Compound	System	Functional	Remark	Result
bilayer of BiTeCl (Te-Bi-Cl from the bottom) with its upper layer shifted 5/12 of the cell's long diagonal from AbC CaB stacking	upper-case anion and lower-case cation sites, lettered from below, AbC AbC located at 1/3	r²SCAN+rVV10	not checked against measurements	interlayer sliding energy measured from the AbC AbC registry 12.30 meV per unit cell; interlayer distance between facing atomic planes 3.145 Å; potential step (top vacuum minus bottom vacuum) -1931.8 mV
gas-phase reaction ZrCl(OMe)3 → ZrCl(OMe)2 + OMe	-	a collision-limit estimate on ωB97M(2)//PBE0-D3(BJ)	not checked against measurements	common logarithm of an upper bound on the high-pressure-limit rate constant in s⁻¹ at 200 °C -33.0; common logarithm of an upper bound on the high-pressure-limit rate constant in s⁻¹ at 300 °C -23.8; common logarithm of an upper bound on the high-pressure-limit rate constant in s⁻¹ at 400 °C -17.4
CH3CCH2N(CH3)CH3/NiAl(100) (Al-terminated)	-	r²SCAN+rVV10//rev-vdW-DF2	the same calculation in rev-vdW-DF2 missed its lab check	formation energy relative to CH4(g), NH3(g) and H2(g) 3.28 eV
diffusion of the interstitial C along the Σ5 (210)[001] symmetric tilt grain boundary in fluorite NiSi2	-	PBEsol	not checked against measurements	segregation energy relative to the same defect in bulk NiSi2 (negative = favourable) -2.58 eV
β-Si3N4(0001) (NH2: 6.0 nm⁻², NH: 6.0 nm⁻²)	band of the Si-N stretch of NH2 bonded to Si (mixed with the motion of the slab's own bonds; the higher in wavenumber of 2 such; 3 modes per cell) at the reacting site after the step Ru(dmbd)(CO)3 → Ru(dmbd)(CO)2* + CO (dmbd = 2,3-dimethylbutadiene), simulation cell of 1.5 nm²	rev-vdW-DF2	the product may have lower forms	average bond length for the stretching mode 1.723 Å
hydroxylated α-Al2O3(0001) with a bridging OH density of 15.3 nm⁻²	band of the skeletal bend at C bonded to three C and Ru (the lower in wavenumber of 2 such; one mode per cell) at the reacting site after the step Ru(dmbd)(CO)3 → Ru(dmbd)(CO)2* + CO (dmbd = 2,3-dimethylbutadiene), simulation cell of 1.4 nm²	r²SCAN+rVV10	such values missed their lab check in r2SCAN+rVV10; the product may have lower forms	wave number (harmonic) 453 cm⁻¹; harmonic wavenumber with deuterium substituted for hydrogen 407 cm⁻¹
hydroxylated monoclinic HfO2(-111), 2.3 terminal and 2.3 bridging OH groups per square nanometre	recoil ejection of OH from the surface, recoil: 8.009 eV to whole OH, direction: outward normal, O-Hf bonds to surface: 2, depth of group's O below highest atom: 1.22 Å, cell: 1.31 nm², temperature: 0 K, one trajectory	r²SCAN molecular dynamics	-	change in OH height from 0 to 5.77 fs 0.54 Å; change in OH height from 0 to 12.19 fs 1.06 Å; change in OH height from 0 to 19.66 fs 1.56 Å; change in OH height from 0 to 28.43 fs 2.06 Å; change in OH height from 0 to 38.65 fs 2.54 Å; change in OH height from 0 to 50.05 fs 3.01 Å
a shorted capacitor of wurtzite Zn0.67Mg0.33O (0001) between Al-ended RuAl(001) electrodes	8 cation planes thick, ordered alloy with zigzag chains of the rarer cation, CsCl-type RuAl strained to fit the film, abrupt single-domain model	PBEsol with a finer k-mesh on r²SCAN+rVV10 geometries	the same calculation in HSE06 missed its lab check; the electrode is strained by up to 5.9%; sensitive to the k-mesh; carriers spilled into the film in r2SCAN+rVV10, so barriers and fields reflect a pinned band edge, not the interface	Schottky barrier for electrons ΦBn (P away from the contact) -0.47 eV; Schottky barrier for electrons ΦBn (P toward the contact) -0.81 eV; hole injection barrier at the electrode from which the polarization points away 2.10 eV; hole Schottky barrier height with polarization pointing toward the interface 2.44 eV